Simulation summary

LiCuC2 (P4/mmm, tetragonal) by DFT (PBEsol) -> volume 13.5 Å³ per atom